Computed values

SnWMoS₆ (Cm, monoclinic), nanosheet, 2 layers; HISS+SOC; electron affinity 5.0 eV